DFT results

Calculations on half-Heusler ScPdSb (under 1.5 GPa pressure) with HSE06 yield a calculated direct gap E$_g$,dir of 1.562 eV. With PET-OMAD-S (machine-learned potential), we obtain for L12 AgPt3 (space group Pm-3m) a Voigt–Reuss–Hill shear modulus of 64.84 GPa, a Young's modulus E in the Hill approximation of 177.1 GPa, a C$_{11}$ of 273.2 GPa, a C$_{12}$ of 192.2 GPa, a C$_{44}$ of 88.88 GPa and a VRH Poisson's ratio of 0.365.